We ran r2SCAN on Al24Pt9Er4 (space group P-1) and found that its compression modulus is 137 GPa.

We ran r2SCAN on Al3CuMg (space group P2_1/m) and found that its mean atoms-in-molecules (AIM) basin volume for Mg is 6.8 Å3, its mean atoms-in-molecules (AIM) basin volume for Cu is 23.4 Å3 and its mean atoms-in-molecules (AIM) basin volume for Al is 16.6 Å3.

When AlYTe2 (space group Pm) is calculated with r²SCAN+rVV10, the 4d orbital population per Y atom (occupied states) is 2.1, the band center ε_4d − E_VBM of occupied Y states is -3.39 eV, the 3p orbital population per Al atom (occupied states) is 1.8, the 5s orbital population per Te atom (occupied states) is 1.7, the band center ε_5s − E_VBM of occupied Te states is -12.31 eV and the 5p orbital population per Te atom (occupied states) is 4.4.

When Rh6SrSi3As (space group P-6m2) is calculated with r2SCAN, the nearest-neighbour bond length d(Rh–Si) is 2.45 angstrom, the nearest-neighbour bond length d(Rh–As) is 2.46 angstrom and the nearest-neighbour bond length d(Sr–Rh) is 3.09 angstrom.

We ran r2SCAN on ZnCuRhMg3Y3 (space group P-6) and found that its atomic volume is 21.6 Å3/atom.

We ran r2SCAN on moganite-type AlPO4 and found that its effective mass of electrons is 0.52 m_0.

We ran r²SCAN+rVV10 on MnCoNiSe3 (space group P2_1/m) and found that its mean atoms-in-molecules (AIM) charge on Ni is 0.24 e, its mean atoms-in-molecules (AIM) charge on Co is 0.50 e, its mean atoms-in-molecules (AIM) charge on Mn is 1.02 e and its mean atoms-in-molecules (AIM) charge on Se is -0.59 e.

We ran r2SCAN on Sr2In3Ga5 (space group P-4m2) and found that its imaginary dielectric function ε_2 (interband only) at 3 eV is 22 and its imaginary dielectric function ε_2 (interband only) at 5 eV is 4.0.

We ran r2SCAN on Sr5Ge2N6 (space group C2/c) and found that its 46 component of the elastic stiffness tensor in Voigt notation is -9.0 GPa.

We ran r²SCAN+U on double perovskite MoLa2LiO6 and found that its 44 component of the elastic stiffness tensor in Voigt notation is 72.2 GPa, its 55 component of the elastic stiffness tensor in Voigt notation is 61.7 GPa, its 66 component of the elastic stiffness tensor in Voigt notation is 48.6 GPa, its 15 component of the elastic stiffness tensor in Voigt notation is 15.9 GPa, its 25 component of the elastic stiffness tensor in Voigt notation is -9.7 GPa and its 35 component of the elastic stiffness tensor in Voigt notation is -3.3 GPa.

When RaNiF4 (space group Cmc21) is calculated with r²SCAN+U, the antiferromagnetic transition temperature is 58 K, the magnetic ordering temperature in the mean-field approximation is 143 K, the θ_CW is -149 K, the magnon bandwidth is 37 meV and the spin-wave velocity along the fastest direction is 16 km/s.

When La3Te4Br (space group Pnma) is calculated with r²SCAN+rVV10 shifted to the HSE06 gap, the refractive index along the a axis at 589 nm is 3.35, the refractive index along the b axis at 589 nm is 3.32 and the RI at 589 nm (along c) is 3.38.

We ran r²SCAN+rVV10 on CuAl2(SeO3)4 (space group P21/c) and found that its atomic volume is 13.0 Å3/atom.

When ZrSi (space group Pnma) is calculated with r2SCAN, the 11 component of the elastic stiffness tensor in Voigt notation is 241 GPa, the 12 component of the elastic stiffness tensor in Voigt notation is 113 GPa, the 13 component of the elastic stiffness tensor in Voigt notation is 76.0 GPa, the 22 component of the elastic stiffness tensor in Voigt notation is 251 GPa, the 23 component of the elastic stiffness tensor in Voigt notation is 80.6 GPa and the 33 component of the elastic stiffness tensor in Voigt notation is 310 GPa.

We ran r²SCAN+rVV10 on NdCe2Rb3S6 (space group C2/m) and found that its local magnetic moment on Ce excluding the Nd 4f moments is 0.99 μ_B.

We ran r2SCAN on CoIr (space group Cm) and found that its magnetisation μ_0M is 1.09 T and its spin polarization at the Fermi level is -19 %.